1. RuZn6 [Fm-3m]: r2SCAN lattice constant a 7.469 Å, mass density 7.864 g/cc, average distance from each atom to its closest neighbor 2.641 Å
2. Ge3Si5 [P-4m2], +1.2% biaxial strain in the (110) plane: PBEsol lattice constant a 3.907 Å, lattice constant c 11.13 Å, mass density 3.504 g/cc, average distance from each atom to its closest neighbor 2.393 Å, shortest Si nearest-neighbour distance 2.375 Å, distance from Si to its farthest first-shell neighbor 2.408 Å